Computed values

Formula  Case  Theory  Remark  ¹¹⁵In quadrupolar coupling constant C_Q [MHz]  η (EFG)
amorphous InGaZnO4  In atom (bonded to 5 O at 2.01 to 2.36 Å), defect-free, quenched sample 4  r2SCAN meta-GGA  such values missed their lab check, which had only other elements; a learned potential made the glass  -253  0.28